First-principles data

According to M06-SX, NiAs-type AlAs has a computed band gap Eg of 0.00 eV. Experimentally, AlAs (F-43m) has a band gap of 2.16 eV (approximate). At the LDA (VWN) level, CoIn2 (I4/mcm) (remark: doubtful) shows a DOS within ~0.2 eV of EF of 0.738 states/eV per atom. According to HSE06, In3GaP3As (Pm) (-1.5% biaxial strain in the (001) plane) has a volume per atom of 24.4 Å^3/atom. According to PBEsol+DMFT, Ir2NiAu2 (R-3m) has a largest persistent d-electron local moment in the paramagnet of 0.420 Bohr magnetons, a largest instantaneous d-shell moment m_inst of 1.023 Bohr magnetons and an effective mass enhancement of 1.624. According to LDA, strontium calcium phosphide (SrCa2P2) (P-3m1) has a lowest optical-branch frequency at the BZ center (negative for an imaginary mode) of 114.1 cm⁻¹. At the WC level, AlGa2Ge (P4/mmm) shows a DOS within ~0.2 eV of EF of 0.375 states/eV per atom. According to MACE-MPA-0 (machine-learned potential), molybdenum titanium silicide (Mo2TiSi3) (Amm2) has a volume per atom of 14.1 Å^3/atom. According to MACE-MPA-0 (machine-learned potential), vanadium molybdenum germanide (V3Mo3Ge2) (R32) has an E_f of -0.28 eV/atom. According to HSE06, Ag2CuSnS4 (I-4) has a lowest optical-branch frequency at the BZ center (negative for an imaginary mode) of 49.43 cm⁻¹. According to LDA+SOC, VSe (P63/mmc) (-0.8% biaxial strain in the (0001) plane) (remark: not the ground state) has a DOS within ~0.2 eV of EF of 1.280 states/eV per atom, a largest local magnetic moment (spin contribution) of 2.032 Bohr magnetons and a maximum magnitude of the site-projected orbital moment of 0.044 Bohr magnetons. According to PET-MAD-S 1.6 (machine-learned potential), barium lanthanum palladium antimonide (BaLaPd2Sb2) (P-3m1) has an elastic tensor component C44 of 27.62 GPa, a ν (Hill average) of 0.304, a vL (polycrystal) of 3.731 km s⁻¹, a transverse elastic wave velocity in the polycrystal of 1.979 km s⁻¹ and a Debye temperature from elastic constants of 218.1 K. According to HISS, LaYSn2 intermetallic (P4/mmm) has a volume per atom of 28.7 Å^3/atom.